First-principles data

rev-vdW-DF2 with HSE06 band edges run on anosovite-type Ta3N5, K interstitial (K_{i}), using elemental reference phases for the atomic chemical potentials (remark: a lower state may be missing; not checked against measurements) finished: formation energy with Fermi level in mid gap = -0.01 eV, most stable charge with Fermi level in mid gap = 1 e
DD-r²SCAN run on corundum (Al2O3), W-on-Al substitution (WAl), N↑ − N↓ equivalent to 0 μB at q = -3 and 1 μB at q = -4 (remark: one charge is never the lowest (negative U); a lower electronic state was found; an unsure charge correction; one vibration describes it poorly; a lower state was found; from an extrapolated curve; such values missed their lab check) finished: Huang Rhys factor (charge -4, from the geometry of charge -3) = 56
DFT-r2SCAN run on Mo substituting for Si at the coincidence interface of Si-terminated CoSi2(111) with β-Si3N4(0001), one solute atom per 0.49 nm², matched at 4:1 surface cells, rotated by 0°, Si3N4 strained by -1.2% and -1.2% (remark: this method missed its lab check; an idealized interface, with no sites tried inside the Si3N4; depends on the coverage, as the cell is narrow; the fracture surfaces are metastable) finished: Rice-Wang change in the work of separation per solute atom (negative if embrittling) (solute on the CoSi2 fracture surface) = -0.26 eV, change in the work of separation per area (solute on the CoSi2 fracture surface) = -0.09 J/m²
LAK on r²SCAN geometries run on a-In–Ga–Zn–O with cation ratio In:Ga:Zn = 10:1:1, O atom (bonded to 3 In; 3.05 Å from the defect) at interstitial H (charge +1; as a hydroxyl; nearest metals In at 2.8 Å, In at 2.9 Å, In at 2.9 Å, In at 3.0 Å and In at 3.0 Å) (remark: such values missed their lab check; a learned potential made the glass; includes a lasting rearrangement of the glass) finished: quadrupole coupling C_Q of ¹⁷O = 4.64 MHz
harmonic transition-state theory on rev-vdW-DF2 run on the reaction Ru(cod)(CO)3* → Ru(cyclo[CCH2CH2CHCHCH2CH2CH])(CO)3* + H* on Ru(0001) precovered with 7.5 NH per nm², 1.59 nm² cell, cod: 1,5-cyclooctadiene (remark: this method missed its lab check on clean surfaces' barriers; the layer has a lower arrangement that the search missed; the barrier may be too high, as the path starts above the reactants' lowest state; the saddle has no imaginary mode on a rigid slab; may be too fast, as any rise to the separated fragments isn't counted) finished: log10 of the reaction probability per collision from the gas (300 °C, if the layer doesn't block it) = 0.0
DFT-r2SCAN run on amorphous In-Ga oxide (In:Ga = 1:1), In atom (bonded to 6 O; 3.38 Å from the defect) at an O vacancy holding one H (charge -1; as H on metal; the missing O was bonded to 2 In and 2 Ga; nearest metals Ga at 1.9 Å, In at 2.1 Å, In at 2.2 Å, Ga at 2.3 Å and Ga at 3.6 Å) (remark: not checked against measurements; a learned potential made the glass; metals trap two of the electrons, and in HSE06 such forms are almost never as stable as charge +1; without the cell's charged background, about 0.2 eV higher per unit of positive charge; with the core hole its sign may differ) finished: initial-state In 1s binding-energy shift (relative to its element's mean in the defect-free film) = 0.09 eV, initial-state In 1s binding-energy shift (relative to the same atom without the defect) = -0.21 eV
DFT-r2SCAN run on a-In–Ga–Zn–O with cation ratio In:Ga:Zn = 2:1:2, In atom (bonded to 5 O; 3.53 Å from the defect) at interstitial H (charge +1; as a hydroxyl; nearest metals Zn at 2.3 Å, Ga at 2.5 Å, Zn at 2.5 Å, In at 2.7 Å and Ga at 2.9 Å) (remark: not checked against measurements; a learned potential made the glass; without the cell's charged background, about 0.2 eV higher per unit of positive charge; with the core hole its sign may differ) finished: initial-state In 1s binding-energy shift (relative to its element's mean in the defect-free film) = 0.45 eV, initial-state In 1s binding-energy shift (relative to the same atom without the defect) = -0.14 eV
DFT-r2SCAN run on a-In–Ga–Zn–O with cation ratio In:Ga:Zn = 1:3:6, O atom (bonded to 1 Ga and 3 Zn; 3.11 Å from the defect) at interstitial H (charge -1; as H on metal; nearest metals Zn at 1.7 Å, Zn at 1.9 Å, Zn at 2.0 Å, Zn at 3.1 Å and Zn at 3.4 Å) (remark: such values missed their lab check; a learned potential made the glass; usually not the lowest form at this charge; includes a lasting rearrangement of the glass) finished: quadrupole coupling C_Q of ¹⁷O = -4.16 MHz, field-gradient asymmetry η = 0.78
DFT-HSE06 run on HfZrO4 [Pc, no. 7], F-Y pair (FO–YHf), polar orthorhombic phase, Hf and Zr in alternate (001) planes, charge -1, spin 1/2, on the O site with 1 Hf and 2 Zr at a mean 2.11 Å, about C1 symmetry, nucleus: Zr with 7 O at 2.07 to 2.21 Å, 3.31 Å from the atom with the most spin (remark: hardly checked against measurements for such a metal; this charge is never the stable one; the orbital term is left out, and may be large; the isotropic part lacks core polarization) finished: axial ⁹¹Zr hyperfine coupling b (A∥ = a + 2b) = -3.33 MHz
RPBE//r²SCAN+rVV10 run on β-PbF2(111), reaction Pb* + CO(g) → Pb(CO)* at a top Pb atom (originally bonded to 7 F), 1.35 nm² cell (remark: not checked against measurements; a state may be metastable) finished: reaction energy of the ligand's uptake = 2.61 eV
r²SCAN+rVV10//rev-vdW-DF2 run on the reaction HCOOH* → HCOO* + H* on Ir(111) precovered with 1.2 (EtCp) per nm², 1.61 nm² cell (remark: the same calculation in rev-vdW-DF2 missed its lab check on clean surfaces' barriers; the clean surface's cell may differ in width) finished: energy of the transition state less that on the clean surface, both relative to the gas = -0.11 eV
optB86b-vdW run on bilayer of GaSe-type Ga2SSe (S-Ga-Ga-Se from the bottom) on PtSe2 in AbC AbbA stacking, stacking order: bottom → top, anions: uppercase, in-plane lattices: strained to match (remark: not checked against measurements; sensitive to the choice of valence shells) finished: interlayer spacing between the facing atomic planes = 2.963 Å
r²SCAN+rVV10 run on hydroxyl-covered monoclinic ZrO2(-111) with 4.5 bridged OH groups per nm², band of the bend of OH bonded to Hf and Zr (mixed with the Hf-O stretch of OH bonded to Hf and Zr; the lower in wavenumber of 2 such; one mode per cell) at the reacting site after the step O-H* + HfCl4 → O-HfCl3* + HCl, slab model with a cell area of 1.3 nm² (remark: the product may have lower forms) finished: share of the named motion in the band = 42 %
LAK ΔSCF on r²SCAN geometries run on amorphous In-Ga-Zn oxide (In:Ga:Zn = 1:4:1), O atom (of a hydroxyl; neighbours Zn at 1.90 Å (which has 4 O), Zn at 1.95 Å (4 O), Ga at 2.26 Å (5 O); H at 1.005 Å; 1.01 Å from the defect) at interstitial H (charge +1; as a hydroxyl; nearest metals Ga at 2.3 Å, Zn at 2.4 Å, Zn at 2.4 Å, Ga at 2.7 Å and Ga at 3.0 Å) (remark: a learned potential made the glass; without the cell's charged background, about 0.2 eV higher per unit of positive charge) finished: core-level O 1s binding-energy shift (relative to its element's mean in the defect-free film) = 0.78 eV
ωB97X-D3(BJ) run on the transition state of the gas-phase reaction MoCp2 + SiF(OH)(OSiH3)2 → MoH(OSiF(OSiH3)2)Cp2, singlet path; second reactant: a molecular model of a silanol beside a fluoride; surface modeled: silica finished: magnitude of the imaginary frequency = 1227 cm-1, total Hirshfeld charge on the first reactant's atoms = 0.19 e
DFT-r2SCAN run on SiC [P6_3mc, no. 186], P substituting for C at the 90° C-core basal Shockley partial, 4H polytype, Burgers vector 1/3⟨1-100⟩, line along ⟨11-20⟩, glide plane (0001), core structure: glide set, with the single-period reconstruction, one defect per 12.3 Å of line (remark: this method missed its lab check in Si; the clean core has a lower form, which was corrected for; the core shifts or is rebuilt, so it depends on the defects' spacing) finished: binding energy to the dislocation (positive if they attract, Fermi level 0.51 eV above the valence band) = 1.76 eV, binding energy to the dislocation (positive if they attract, Fermi level 2.07 eV above the valence band) = 2.38 eV